the aqueous cleavage of the Si-H bond of SiH3-H by water (helped by H3PO4), 3 further explicit waters, etchant at 1 mol/L, direct path with no adduct; ωB97M-V/SMD//B3LYP-D4 (remark: this method missed its lab check; the change with temperature is unreliable); ΔG‡ at 80 °C (maximum rise in G from the reactants or any prior minimum) 139.0 kJ/mol; log10 of the reaction rate per bond in 1/s from the Eyring equation at 80 °C with 1 M etchant -7.7; ΔG‡ at 160 °C (maximum rise in G from the reactants or any prior minimum) 151.6 kJ/mol; log10 of the reaction rate per bond in 1/s from the Eyring equation at 160 °C with 1 M etchant -5.3
neutral hydrolysis of the Ge–N bond of GeF3-NHGe(OH)3 (a model cluster for the oxidized germanium nitride surface) in water, associative pathway in pure water, 3 extra explicit H2O; ωB97M-V/SMD//B3LYP-D4 (remark: this method missed its lab check; the change with temperature is unreliable); ΔG‡ at 80 °C (maximum rise in G from the reactants or any prior minimum) 42.5 kJ/mol; common logarithm of the transition-state theory (TST) rate per bond per second in pure water at 80 °C 6.6; ΔG‡ at 160 °C (maximum rise in G from the reactants or any prior minimum) 42.7 kJ/mol; common logarithm of the transition-state theory (TST) rate per bond per second in pure water at 160 °C 7.8